Calculations on NaTl2IrF6 in Fm-3m, cubic with r²SCAN yield a density of states effective mass for electrons of 1.2 m₀, a conduction band effective density of states Nc at 300 K of 3.4e+19 cm⁻³, a gap to the next-higher conduction band of 0.99 eV, an effective mass (holes) of 11 m₀, a hole density-of-states effective mass of 33 m₀ and a 300 K effective density of valence-band states NV of 4.7e+21 cm⁻³. Calculations on NbSiO4 in I41/amd with r²SCAN yield a density of states effective mass for electrons of 5.5 m₀, a conduction band effective density of states Nc at 300 K of 3.2e+20 cm⁻³, a splitting between the lowest CB and the next like-spin CB of 0.00 eV, an effective mass (holes) of 1.7 m₀, a hole density-of-states effective mass of 1.7 m₀ and a 300 K effective density of valence-band states NV of 5.7e+19 cm⁻³. With r²SCAN+rVV10, we obtain for C22H22MnN8O6S2 in P-1, triclinic a density of states effective mass for electrons of 7.2 m₀, a conduction band effective density of states Nc at 300 K of 4.8e+20 cm⁻³, a splitting between the lowest CB and the next like-spin CB of 0.94 eV, a spin splitting between the conduction band edges of 0.01 eV, a hole density-of-states effective mass of 14 m₀ and a 300 K effective density of valence-band states NV of 1.3e+21 cm⁻³. With r²SCAN+rVV10, we obtain for CsGe2Cl5 in I4/mcm, tetragonal a density of states effective mass for electrons of 1.2 m₀, a conduction band effective density of states Nc at 300 K of 3.4e+19 cm⁻³, a gap to the next-higher conduction band of 0.47 eV, an effective mass (holes) of 4.6 m₀, a hole density-of-states effective mass of 8.6 m₀ and a 300 K effective density of valence-band states NV of 6.3e+20 cm⁻³.